First-principles data

r2SCAN+rVV10 gives ScAs3Se2Te4 (R3m) a theoretical minimum direct band gap of 0.668 eV. Measurements on unstrained ZnSnO3 (R3c) find a band gap of 3.4 eV. r²SCAN predicts that LN-type ZnSnO3 (under uniaxial strain of +0.75% in the [0001] direction) has a theoretical minimum direct band gap of 1.964 eV. RS-DDH predicts that zinc blende CaTe has a theoretical minimum direct band gap of 4.549 eV. PBEsol+D3 predicts that As4SiS8 (F-43m) has a theoretical minimum direct band gap of 1.685 eV.